Computed values

AM05 predicts that AsCaCo2P [I4mm, tetragonal] has a calculated band gap E_g of 0.00 eV. N12-SX gives CoV7 [Pm-3, cubic] a calculated band gap E_g of 0.00 eV.